compound  symmetry  system  theory  remark  surface energy per unit area [J/m^2]
L12 TiPd3  Pm-3m  (110) surface  DFT-r2SCAN  -  2.07
CuCd2InS4 (copper cadmium indium sulfide)  I-42m  (101) face  r2SCAN+rVV10  -  0.66
βII-Li3VO4  -  (010) face  r2SCAN+rVV10  -  0.62
Hf5Si3N  P63/mcm  (10-10) surface  DFT-r2SCAN  -  2.17
Sr2Ti2As2OF2  I4/mmm  (001) face  DFT-r2SCAN  may be polar  1.04
SrY2O4 (strontium yttrium oxide)  Cmcm  (001) face  DFT-r2SCAN  -  1.14
CuCr2Te4  Fd-3m  (210) surface  DFT-r2SCAN  -  0.63
Sc3Te2S2  C2/m  (31-1) face  r2SCAN+rVV10  -  0.52
sigma-Ta2Al  P42/mnm  (001) face  DFT-r2SCAN  -  2.48
Ga3Se (gallium selenide)  R-3m  (0001) face  r2SCAN+rVV10  -  0.52
tetragonal BaO2  I4/mmm  (001) face  r2SCAN+rVV10  -  0.49
Cu2ZnSiTeSe3  Cm  (111) surface  DFT-r2SCAN  -  0.43
In2Zr5N3 (indium zirconium nitride)  R-3m  (01-18) face  DFT-r2SCAN  -  1.64
Ag7Al3 intermetallic  C2/m  (11-1) face  DFT-r2SCAN  -  1.06
NdCuTe2 (neodymium copper telluride)  P21/c  (11-1) face  DFT-r2SCAN  -  0.32
SrCa2Zn4  Immm  (105) surface  DFT-r2SCAN  perhaps lowered by a distortion  0.58
Sr3Zn4Al2 intermetallic  C2/m  (401) face  DFT-PBEsol  -  0.77
YAgIn2 intermetallic  I4/mmm  (105) face  DFT-r2SCAN  perhaps lowered by a distortion  1.03
SrSnTeO6  P312  (11-22) face  DFT-r2SCAN  -  1.06
ZrSiO4  I41/amd  (310) face  DFT-r2SCAN  -  1.30
A15 Nb3Ga  -  (110) face  DFT-r2SCAN  -  2.19
cubic spinel ZnIn2O4  -  (100) face  DFT-r2SCAN  -  1.15
Sb8Se3  R-3m  (01-15) face  r2SCAN+D4  -  0.43
Sc2GeTe4  C2/m  (100) face  r2SCAN+rVV10  may be polar  0.63